DFT results

Y3PdPtCd4 (space group Cm) was studied in r²SCAN, where its formation energy equals -0.65 eV per atom.
Within GGA-PBEsol, dinickel boride (space group Fm-3m, no. 225) is found to have a formation energy of -0.28 eV per atom. As measured, Ni2B (tetragonal, I4/mcm) has a formation enthalpy of -63.8 kJ/mol, or -0.22 eV/atom (298 K).
CsGaH4 (space group Pnma, no. 62) was studied in vdW-DF3-opt2 (remark: doubtful: it includes the strain energy of another functional's geometry), where its formation energy equals -0.25 eV per atom.
La3IrIn3Sn2 (space group P-62m, no. 189) was studied in PET-OMat-S (machine-learned potential), where its formation energy equals -0.70 eV per atom.